Computed values

r²SCAN gives hydrogen segregated at the Ru(0001)∥TiN(001) coincidence interface (most stable site, solute coverage 1 atom per 1.01 nm², 16:11 coincidence cell, 4.3° rotation, TiN strained 3.1% and -0.2%) (remark: an idealized interface, with no sites tried inside the TiN) a shortest H-Ru distance from the solute of 1.89 Å, a Bader charge of the H solute of -0.21 e and a Voronoi volume of the H solute of 7.7 Å³. r²SCAN gives interstitial H at the coincidence interface of B20 CoSi(001) with Ru(0001) (most stable solute site, one solute atom every 0.96 nm², 5:15 match of surface cells, rotated 11.6°, Ru strained 2.5% and -1.4% in-plane) (remark: an idealized interface, with no sites tried inside the Ru; the host has moments that may be an artifact; the interface was relaxed in a higher electronic state) a shortest H-Ru distance from the solute of 1.87 Å, a Bader charge of the H solute of -0.23 e and a Voronoi volume of the H solute of 7.7 Å³.